DFT results

With r²SCAN, we obtain for a tetragonal zirconia(100) slab (t_film = 7.2 Å) a surface energy of 1.20 J/m2. In experiments on ZrO2 (tetragonal, P42/nmc), the mean surface energy is 0.9 J/m² (powder, nanostructure, surface enthalpy, nanocrystalline, area from XRD crystallite size, oxide melt solution calorimetry). With GGA-PBEsol, we obtain for a tetragonal Hf2 I1 Mg1 N3(110) slab (P4/mmm, #123) (t_film = 11.2 Å) (remark: doubtful: it includes the strain energy of another functional's geometry) a surface energy of 0.83 J/m2. With GGA-PBE, we obtain for a B31 nickel monosilicide(100) slab (t_film = 5.1 Å) a surface energy of 2.04 J/m2. Calculations on the (100) surface of TiSiO4 (Cmmm) (6.2 Å film) with MACE-MPA-0 (machine-learned potential) yield a surface energy of 0.38 J/m2. Calculations on the (11-20) surface of PtSeTe (P-3m1) (3.9 Å film) with PET-OMAD-S (machine-learned potential) (remark: doubtful) yield a surface energy of 0.60 J/m2. With PBEsol+D3, we obtain for a tetragonal ordered Mg0.2Zn0.8S(100) slab (I-4, #82) (t_film = 12.8 Å) (remark: doubtful: it includes the strain energy of another functional's geometry) a surface energy of 1.32 J/m2. Calculations on the (11-20) surface of SrBiSbO6 (P312) (8.2 Å film) with PET-OMat-S (machine-learned potential) yield a surface energy of 1.04 J/m2. Calculations on a cubic indium(001) slab (I-43d, #220) (t_film = 9.0 Å) with r²SCAN yield a surface energy of 0.45 J/m2. In the lab, In (I4/mmm) shows a mean surface energy of 0.63 J/m² (generally measured just below the melting point).